Calculations on bilayer WSSe with the Se–Se interface (S–W–Se/Se–W–S) and AbA BcB stacking (compressed along the stacking direction at 1 GPa, stacking written bottom first, anions in caps) with r2SCAN+rVV10 (remark: not checked against measurements) yield an areal density of electrons transferred from the bottom to the top layer of 1.43 ×10¹² cm⁻².